Calculated properties

| crystal | case | theory | remark | result |
|---|---|---|---|---|
| hydroxylated m-HfO2(-111) (2.3 terminal OH/nm², 2.3 bridging OH/nm²) | reaction HfCp(NMe2)3 → Hf(C5H5)(NMe2)2* + NMe2* (HfCp(NMe2)3 = (cyclopentadienyl)tris(dimethylamido)hafnium), in-plane cell area 1.31 nm² | HSE06-D3(BJ)//r²SCAN+rVV10 | not checked against measurements | reaction energy (from the separated reactants to the adsorbed products, with the surface annealed) -2.60 eV |
| dried amorphous SiO2, with strained, exposed Si and 1.4 free OH per nm² | reaction Ru(tmm)(CO)3 → Ru(tmm)(CO)2* + CO (Ru(tmm)(CO)3 = tricarbonyl(trimethylenemethane)ruthenium) at a full inhibitor layer of butanethiol (bound by BuSH → C4H9S* + H*; 0.7 per nm²), 1.45 nm² cell | r²SCAN+rVV10 | not checked against measurements; one patch of a glass that a learned potential made; the slab has a lower form | reaction energy (from the separated reactants to the adsorbed products) 0.83 eV; reaction energy (from the separated reactants to the separated products) 1.06 eV |
| bare (110) face of tungsten | reaction [C7H5O2]* + MoCl5 → Cl* + [C7H5O2]MoCl4* at a full inhibitor layer of benzoic acid (bound by PhCOOH → C7H5O2* + ½ H2; 2.0 per nm²), in-plane cell area 1.48 nm² | r²SCAN+rVV10 | not checked against measurements | reaction energy (from the separated reactants to the adsorbed products) -1.83 eV |
| clean TiN(100) | reaction AlHMe2 → C2H6Al* + H* (by C-H scission, on the surface's metal atoms; AlHMe2 = hydridodimethylaluminium) at a full inhibitor layer of butanethiol (bound by BuSH → C4H9S* + ½ H2; 5.6 per nm²), less one molecule per cell,, in-plane cell area 1.78 nm² | optB88-vdW//r²SCAN+rVV10 | not checked against measurements; other bonds change too; the inhibitors move aside, over an unknown barrier; the reference layer relaxed to a lower form | reaction energy (from the separated reactants to the adsorbed products) -0.01 eV |
| bare (0001) face of ruthenium | reaction Ru(tmm)(CO)3 → C7H5O3Ru* + H* (by C-H scission; Ru(tmm)(CO)3 = tricarbonyl(trimethylenemethane)ruthenium) at a full inhibitor layer of (tert-butyl)(dimethylamino)dimethylsilane (bound by SiMe2(tBu)(NMe2) → SiC8H20N* + ½ H2; 1.9 per nm²), in-plane cell area 1.57 nm² | r²SCAN+rVV10 | not checked against measurements; the inhibitors move aside, over an unknown barrier | reaction energy (from the separated reactants to the adsorbed products) -0.27 eV |
| bare (111) face of copper | reaction Ru(chd)(CO)3 → Ru(chd)(CO)2* + CO* (Ru(chd)(CO)3 = tricarbonyl(1,3-cyclohexadiene)ruthenium) at a full inhibitor layer of pyridine (bound by pyridine → C5H4N* + ½ H2; 4.7 per nm²), less one molecule per cell,, in-plane cell area 1.48 nm² | optB88-vdW//r²SCAN+rVV10 | not checked against measurements; the inhibitors move aside, over an unknown barrier | reaction energy (from the separated reactants to the adsorbed products) 1.10 eV |
| a-Al2O3 slab with 7.2 surface OH per nm² | reaction ZnEt2 → ZnEt* + Et* (ZnEt2 = diethylzinc), in-plane cell area 1.11 nm² | optB88-vdW//r²SCAN+rVV10 | not checked against measurements; one patch of a glass that a learned potential made; other bonds change too; the slab has a lower form | reaction energy (from the separated reactants to the adsorbed products) -0.15 eV |